DFT results

| Compound | Space group | Case | Method | Result |
|---|---|---|---|---|
| ScLaAl2O6 | P-3m1 | - | GGA-PBEsol | θD^el 564.9 K |
| Tl2Se | P-3m1 | on the lattice of In2Se | GGA-PBEsol | bulk elastic modulus 44 GPa |